Simulation summary

cubic Co1 In1 Rh1 Zr1 (F-43m) was studied in DFT-r2SCAN, where its reflectivity (450 nm) equals 48 %, its reflectivity (550 nm) equals 50 %, its reflectivity (633 nm) equals 46 % and its reflectivity (650 nm) equals 46 %.
tetragonal Fe1 Ge1 Ta4 (P4/mcc) was studied in DFT-r2SCAN, where its Ta-5d N(EF) per eV per Ta atom equals 0.61, its Fe-3d N(EF) per eV per Fe atom equals 0.63, its Ge-4s N(EF) per eV per Ge atom equals 0.014 and its Ge-4p N(EF) per eV per Ge atom equals 0.058.
Within DFT-r2SCAN, LaCuO3 (R-3c) is found to have an effective mass of electrons in the (001) plane of 1.4 m_0 and a me*[001] of 1.1 m_0.
Within DFT-r2SCAN, monoclinic Cu1 O7 P2 Pb1 (P21/c) is found to have a Cu-projected spin moment magnitude from a calculation with spin-orbit coupling of 0.72 μ_B.
Within DFT-r2SCAN, RbMgAlS3 (Cmcm) is found to have a Rb 4p orbital occupancy per atom of 6.0, a band center ε_4p − E_VBM of occupied Rb states of -10.26 eV, an Al 3p orbital occupancy per atom of 1.7, a S 3p orbital occupancy per atom of 5.1 and a band center ε_3p − E_VBM of occupied S states of -1.82 eV.
Within DFT-r2SCAN, tetragonal Ca1 Sn4 Sr2 Zn3 (P-4m2) is found to have a size of the Ca NMR quadrupolar coupling CQ of 1.86 MHz and a maximum calcium nuclear quadrupole resonance (NQR) frequency of 0.399 MHz.
orthorhombic Pd6 Sc5 Zn1 (Immm) was studied in DFT-r2SCAN, where its ε′(633 nm) equals -4.1 and its absorptive part ε2 of the complex permittivity for 633 nm light equals 5.3.
trigonal Ca1 Cl6 La1 Na1 (P-31c) was studied in r2SCAN+rVV10, where its size of the Ca NMR quadrupolar coupling CQ equals 0.634 MHz, its maximum calcium nuclear quadrupole resonance (NQR) frequency equals 0.136 MHz, its EFG Vzz (La) equals 6.04 ×10²¹ V/m², its ηQ(La) equals 0.00, its size of the La NMR quadrupolar coupling CQ equals 30.1 MHz and its maximum lanthanum nuclear quadrupole resonance (NQR) frequency equals 6.45 MHz.
Within DFT-r2SCAN, tetragonal Ir1 Sn2 Sr1 Zn1 (P4/nmm) is found to have a Sn 5p orbital occupancy per atom of 3.2 and a tin 5p band centre (filled states only, Fermi level at zero) of -2.90 eV.
monoclinic Mo1 O5 Zr1 (C2/c) was studied in DFT-r2SCAN, where its Zr 4d orbital occupancy per atom equals 1.7, its band center ε_4d − E_VBM of occupied Zr states equals -3.21 eV, its Mo 4d orbital occupancy per atom equals 3.4, its band center ε_4d − E_VBM of occupied Mo states equals -5.08 eV, its O 2p orbital occupancy per atom equals 4.8 and its band center ε_2p − E_VBM of occupied O states equals -2.99 eV.
LaNi5Al7 (Imm2) was studied in DFT-r2SCAN, where its lightness (L*) equals 76, its CIELAB a* equals 2, its colour coordinate b* equals -2 and its colour coordinate C* (CIELAB) equals 3.
Within DFT-r2SCAN, monoclinic Ba4 In3 Rh2 (C2/m) is found to have a heat of formation of -0.47 eV per atom.
Within r2SCAN+rVV10, trigonal Br3 Ca2 I1 (P-3m1) is found to have a valence-band separation Ev1 − Ev2 of 0.12 eV.
monoclinic In1 Se6 Sn3 (P21/m) was studied in DFT-HSE06, where its bandgap calculated with spin–orbit coupling (SOC) equals 0.00 eV.
Within DFT-r2SCAN, MgPt3O6 (Cmmm) is found to have a me* of 2.20 m_0.
orthorhombic Ga3 Sc4 Sn1 (Pmm2) was studied in DFT-r2SCAN, where its elastic tensor component C11 equals 140 GPa, its elastic tensor component C12 equals 62.8 GPa, its elastic tensor component C13 equals 41.1 GPa, its elastic tensor component C22 equals 123 GPa, its elastic tensor component C23 equals 44.0 GPa and its elastic tensor component C33 equals 175 GPa.